Simulation summary

formula & symmetry & system & functional & remark & result & expt. \\
\hline
SrAgSi3 & I4mm & - & MACE-MPA-0 (machine-learned potential) & without LO-TO splitting & top optical phonon 310 cm⁻¹ & - \\
Cd3Hg2S4Se & R3m & - & HSE & - & computed band gap 1.01 eV & - \\
RbCdYBr$_{5}$Cl & P1, no. 1 & uniaxially strained by +2% along [001] & r²SCAN & - & volume 37.5 Å³ per atom & - \\
Pt$_{4}$Au & I4/m, no. 87 & - & r2SCAN+D3(BJ) & - & density of states within about 0.2 eV of the Fermi level 1.300 states/eV per atom & - \\
Hg$_{2}$MgZn$_{3}$S$_{4}$Se$_{2}$ & Pm, no. 6 & - & MACE-MPA-0+D3(BJ) (machine-learned potential) & - & volume 23.0 Å³ per atom & - \\
monoclinic GaTe & C2/m & - & HISS+SOC & - & computed band gap 1.85 eV & band gap 1.66 eV (298 K) \\
PbZn$_{4}$S$_{4}$Te & R3m, no. 160 & same cell size and shape as CdZn$_{4}$S$_{4}$Te & GGA-PBEsol & without LO-TO splitting & top optical phonon 368 cm⁻¹ & - \\
Tl$_{2}$MnCl$_{5}$Br & I4mm, no. 107 & - & GGA-PBEsol & - & mean electron mass 0.67 electron masses & - \\